SnGe3Si2N8 (Pm)
functional: r2SCAN
theoretical widest band gap in the vicinity of the Fermi level: 2.741 eV
theoretical highest occupied to lowest unoccupied eigenvalue gap: 2.741 eV

wurtzite AlN (P63mc, no. 186), Ga replacing Al (GaAl), 1 of 18 replaced
functional: PBE0@PBE
theoretical widest band gap in the vicinity of the Fermi level: 6.030 eV
theoretical highest occupied to lowest unoccupied eigenvalue gap: 6.030 eV
experimental value: undoped AlN (P63mc): band gap = 5.9 eV

Ba2H3NO6 (P-62m), Y substituting for Ba, 1 in 4
functional: AM05
theoretical widest band gap in the vicinity of the Fermi level: 3.180 eV
theoretical highest occupied to lowest unoccupied eigenvalue gap: 0.060 eV

vacancy-ordered double perovskite Rb2PtBr6 (Fm-3m)
functional: PBE0
theoretical widest band gap in the vicinity of the Fermi level: 3.082 eV
theoretical highest occupied to lowest unoccupied eigenvalue gap: 3.082 eV

CuAu-ordered InAlAs2 (P-4m2), neutral Al vacancy, under -2.4% of biaxial strain in the (001) plane, 32-atom cell
functional: LDA
theoretical widest band gap in the vicinity of the Fermi level: 0.502 eV
theoretical highest occupied to lowest unoccupied eigenvalue gap: 0.000 eV

C7Si (P-42m, no. 111), B replacing C (BC) (site 1 of 3), doped at 1 in 28, biaxially strained by +0.8% in the (001) plane
functional: PBE
theoretical widest band gap in the vicinity of the Fermi level: 1.755 eV
theoretical highest occupied to lowest unoccupied eigenvalue gap: 0.000 eV

Mo2SSe2Te5W2 (Cm, no. 8), neutral vacant Te site (VTe) (site 5 of 5), 24-atom supercell
functional: rVV10
theoretical widest band gap in the vicinity of the Fermi level: 0.301 eV
theoretical highest occupied to lowest unoccupied eigenvalue gap: 0.301 eV

Ge3SiO8 (P2)
functional: SCAN
theoretical widest band gap in the vicinity of the Fermi level: 2.670 eV
theoretical highest occupied to lowest unoccupied eigenvalue gap: 2.670 eV

C3N8Si3 (Pm, no. 6)
functional: PBE+D3(BJ)
theoretical widest band gap in the vicinity of the Fermi level: 2.287 eV
theoretical highest occupied to lowest unoccupied eigenvalue gap: 2.287 eV

Ge4Si3Sn (P-43m, no. 215)
functional: r2SCAN
theoretical widest band gap in the vicinity of the Fermi level: 0.492 eV
theoretical highest occupied to lowest unoccupied eigenvalue gap: 0.492 eV

wurtzite CdSe (P63mc, no. 186), Mg replacing Cd (MgCd), 1 of 18 replaced
functional: HSEsol
theoretical widest band gap in the vicinity of the Fermi level: 1.536 eV
theoretical highest occupied to lowest unoccupied eigenvalue gap: 1.536 eV
experimental value: undoped CdSe (P63mc): band gap = 1.7 eV (300 K)

InGa3Al2P6 (R3), neutral Al vacancy (site 1 of 2), 24-atom cell
functional: PBEsol+D3
remark: doubtful
theoretical widest band gap in the vicinity of the Fermi level: 0.895 eV

tetragonal BaTiO3 (P4mm)
functional: PW91
theoretical widest band gap in the vicinity of the Fermi level: 1.788 eV
theoretical highest occupied to lowest unoccupied eigenvalue gap: 1.788 eV
experimental value: band gap = 3.2 eV (undoped)

Fe2O9Se3 (P63/m, no. 176), neutral Fe-on-Se antisite defect (FeSe), 28-atom supercell
functional: r2SCAN
remark: not the ground state
theoretical widest band gap in the vicinity of the Fermi level: 0.831 eV
theoretical highest occupied to lowest unoccupied eigenvalue gap: 0.831 eV

MgCdZn2O4 (P3m1), neutral Zn-on-Cd antisite, 32-atom cell
functional: HSE06@PBE
theoretical widest band gap in the vicinity of the Fermi level: 2.304 eV
theoretical highest occupied to lowest unoccupied eigenvalue gap: 2.304 eV

HfO8Ti3 (Cm, no. 8)
functional: PBE
theoretical widest band gap in the vicinity of the Fermi level: 2.264 eV
theoretical highest occupied to lowest unoccupied eigenvalue gap: 2.264 eV

otavite (CdCO3) (R-3c), B substituting for C, 25% B
functional: HSE06
theoretical widest band gap in the vicinity of the Fermi level: 3.245 eV
theoretical highest occupied to lowest unoccupied eigenvalue gap: 0.000 eV
highest spin moment of any atom: 0.261 μB

GeN8Si5 (I-4, no. 82), C replacing N (CN) (next to 1 Ge and 2 Si), doped with 6.25% carbon
functional: PBE0@PBE
remark: doubtful
theoretical widest band gap in the vicinity of the Fermi level: 2.976 eV

Ga3AlN2P2 (Cm), neutral Al vacancy, 32-atom cell
functional: r2SCAN+D3(BJ)-ATM
theoretical widest band gap in the vicinity of the Fermi level: 0.347 eV
theoretical highest occupied to lowest unoccupied eigenvalue gap: 0.258 eV

beta-N4Si3, neutral interstitial O (O_i), 28-atom supercell
functional: HSE06@PBE
theoretical widest band gap in the vicinity of the Fermi level: 5.418 eV
theoretical highest occupied to lowest unoccupied eigenvalue gap: 5.418 eV
experimental value: undoped N4Si3 (amorphous): band gap = 5.0 eV (approximate value)

O6Se2Ti (P21/c, no. 14), Ta replacing Ti (TaTi), 1 of 4 replaced
functional: PBEsol
theoretical widest band gap in the vicinity of the Fermi level: 2.634 eV
theoretical highest occupied to lowest unoccupied eigenvalue gap: 0.000 eV

GeHfN8Si4 (I-4, no. 82), neutral Ge self-interstitial (Ge_i), 28-atom supercell
functional: HSE06@PBE
theoretical widest band gap in the vicinity of the Fermi level: 1.257 eV
theoretical highest occupied to lowest unoccupied eigenvalue gap: 1.257 eV

zinc-blende CdTe, Zn replacing Cd (ZnCd), 1 of 16 replaced
functional: LDA
theoretical widest band gap in the vicinity of the Fermi level: 0.661 eV
theoretical highest occupied to lowest unoccupied eigenvalue gap: 0.661 eV
experimental value: undoped CdTe (zinc blende, F-43m): band gap = 1.5 eV

rhombohedral In2S4Zn (R3m, no. 160)
functional: HSE06@PBE
theoretical widest band gap in the vicinity of the Fermi level: 1.360 eV
theoretical highest occupied to lowest unoccupied eigenvalue gap: 1.360 eV
experimental value: band gap = 2.86 eV (300 K, direct, allowed, optical)